Computed values

Ra₂MgF₆ (Fm3̄m) by HSE06 (remark: without LO-TO splitting) -> ω_max(Γ) 492 cm^-1